HSE06 gives a V$_{\mathrm{O}}$ center in ferroelectric orthorhombic HfO$_2$ (O site surrounded by 4 Hf atoms averaging 2.18 Å away, m$_{tot}$(q = +2) = 0 μB, m$_{tot}$(q = +1) = 1 μB, q = +1 not in its ground-state configuration) a generalized coordinate change ΔQ, charge states +2/+1 of 5.38 amu^½ Å and a maximum atomic displacement between charge states +2 and +1 of 0.30 angstrom.

r2SCAN predicts that an O$_{\mathrm{N}}$ center in beta-N$_4$Si$_3$ (N site surrounded by 3 Si atoms averaging 1.74 Å away, m$_{tot}$(q = -2) = 1 μB, m$_{tot}$(q = -3) = 0 μB, q = -2 not in its ground-state configuration) (remark: it has rearranged away from the named sites; one charge is never the lowest (negative U)) has a generalized coordinate change ΔQ, charge states -2/-3 of 1.42 amu^½ Å and a maximum atomic displacement between charge states -2 and -3 of 0.18 angstrom.

DD-r²SCAN gives interstitial Ca in diamond cubic Si (space group Fd-3m) (net spin 0 μB at charge +2 and 1 μB at charge +1) a generalized coordinate change ΔQ, charge states +2/+1 of 0.47 amu^½ Å and a maximum atomic displacement between charge states +2 and +1 of 0.03 angstrom.

HISS predicts that N on Ga's site in wurtzite GaN (space group P63mc) (net spin 1 μB at charge -1 and 2 μB at charge -2) (remark: the spin is unsure) has a generalized coordinate change ΔQ, charge states -1/-2 of 1.71 amu^½ Å and a maximum atomic displacement between charge states -1 and -2 of 0.13 angstrom.